DFT results

NbCo2CdP3 [No. 6] / r2SCAN+rVV10 (remark: the magnetic order is undecided) / magnetization M: 0.0 μ_B/atom
Mg4In14Sb17 [No. 119] / r2SCAN+rVV10 / magnetization M: 0.0 μ_B/atom
Sc2ZrO5 [No. 9] / r2SCAN meta-GGA / magnetization M: 0.0 μ_B/atom
LaNdCo3 [No. 36] / r2SCAN meta-GGA (remark: 4f moments left out) / magnetization M: 0.0 μ_B/atom
Ag2Cu2O3 [No. 141] / HSE06 hybrid DFT / magnetization M: 0.0 μ_B/atom
NaPd2Al [No. 225] / r2SCAN meta-GGA / magnetization M: 0.0 μ_B/atom
Sc2FeNi4AlB2 [P4/mbm] / r2SCAN meta-GGA / magnetization M: 0.0 μ_B/atom
Sc2VTe5 [C2/m] / r2SCAN+rVV10 (remark: the magnetic order is undecided) / magnetization M: 0.2 μ_B/atom
CuNi2O4 [No. 15] / HSE06 hybrid DFT / magnetization M: 0.0 μ_B/atom
bismuth monochloride [No. 164] / optB86b-vdW / magnetization M: 0.0 μ_B/atom
La2CuAlO6 [No. 148] / r2SCAN+U / magnetization M: 0.0 μ_B/atom
ZrSiSe4 [No. 194] / r2SCAN+rVV10 / magnetization M: 0.0 μ_B/atom
BeTiN2 [No. 122] / r2SCAN+rVV10 / magnetization M: 0.0 μ_B/atom
HfWO4 [No. 26] / r2SCAN+U (remark: the magnetic order is undecided) / magnetization M: 0.3 μ_B/atom
MnAl3 [No. 136] / r2SCAN meta-GGA / magnetization M: 0.0 μ_B/atom
NiZn2Al [No. 99] / r2SCAN meta-GGA / magnetization M: 0.0 μ_B/atom